Calculated properties

At the TASK level, a normal Si–Si bond plus one extra F atom near the interface of SiO₂ with Si₀.₇₅Ge₀.₂₅(001) pseudomorphically strained to Si (depth in Si₀.₇₅Ge₀.₂₅ = 1.5 Å, relative to interface 1) (remark: one site in one model; the passivant doesn't stay bonded at the defect; the defect moves or rebonds away from this site; its depth differs with its charge; the same calculation in HSE06 missed its lab check) shows a 0/-1 CTL relative to the Si₀.₇₅Ge₀.₂₅ VBM of 0.49 eV.

At the DFT-HSE06 level, an O vacancy with added N near the interface of HfO2/SiO2 on Si0.75Ge0.25(001) strained to Si (0.1 Å into the amorphous SiO2 from interface 1, the upper (001) face of Si0.75Ge0.25 against SiO2) (remark: one site in one model; one charge is only metastable; this method missed its lab check) shows a +1/0 CTL relative to the Si₀.₇₅Ge₀.₂₅ VBM of -0.49 eV.